Computed values

According to rev-vdW-DF2 on r²SCAN+rVV10 geometries, one H2O molecule in glassy La<sub>2</sub>Hf<sub>2</sub>O<sub>7</sub> (remark: not checked against measurements; a learned potential made the glass; for the intact gas, which may also react with the glass; in some cells a lower site may be missing, or the energy may include a settling of the glass) has an energy of solution at the energetically preferred site (w.r.t. the free gas, negative means bound, median of 2 model cells) of -0.58 eV.
According to rev-vdW-DF2 on r²SCAN+rVV10 geometries, one Ar atom in glassy Hf<sub>2</sub>Si<sub>2</sub>O<sub>5</sub>N<sub>2</sub> (remark: not checked against measurements; a learned potential made the glass; in some cells the energy may include a settling of the glass) has an energy of solution at the energetically preferred site (w.r.t. the free gas, negative means bound, median of 5 model cells) of 0.31 eV.
At the r²SCAN on r²SCAN+rVV10 geometries level, one H2O molecule in glassy TiSi<sub>2</sub>O<sub>6</sub> (remark: not checked against measurements; a learned potential made the glass) shows an energy of solution at the energetically preferred site (w.r.t. the free gas, negative means bound, median of 5 model cells) of -0.90 eV.
According to r²SCAN+rVV10, one H2 molecule in glassy La<sub>2</sub>Si<sub>2</sub>O<sub>7</sub> (remark: not checked against measurements; a learned potential made the glass) has an energy of solution at the energetically preferred site (w.r.t. the free gas, negative means bound, median of 5 model cells) of -0.09 eV and an E<sub>sol</sub> + ΔZPE (lowest-energy site, free-gas reference, negative if bound, median of 5 cells) of 0.03 eV.
According to r²SCAN+rVV10, one Kr atom in glassy MgSiO<sub>3</sub> (remark: not checked against measurements; a learned potential made the glass; in some cells counted from a lower form of the glass) has an energy of solution at the energetically preferred site (w.r.t. the free gas, negative means bound, median of 5 model cells) of 0.64 eV and an E<sub>sol</sub> + ΔZPE (lowest-energy site, free-gas reference, negative if bound, median of 5 cells) of 0.66 eV.
According to r²SCAN+rVV10, one H2 molecule in glassy MgAl<sub>2</sub>O<sub>4</sub> (remark: not checked against measurements; a learned potential made the glass) has an energy of solution at the energetically preferred site (w.r.t. the free gas, negative means bound, median of 5 model cells) of 0.12 eV and an E<sub>sol</sub> + ΔZPE (lowest-energy site, free-gas reference, negative if bound, median of 5 cells) of 0.26 eV.